First-principles data

Compound  Case  Method  Remark  E_B(Hf 4f7/2) (E_F = 0, calibrated to one experimental line) [eV]
O-covered Mo(110) (0.50 ML, threefold sites, 2×1)  Hf atom (in C12H27HfO3; bonded to 3 O, and to 2 O of the surface) of reacted Hf(OtBu)4 (split into C12H27HfO3 (on O) and C4H9O (on Mo)), coverage 0.55 per nm²  RPBE ΔSCF on r2SCAN+rVV10 geometries  its lab check passed, but had no case like this; its calibration, in a metal, may not carry over; other products may be lower; less sure for a transition metal in a compound  15.78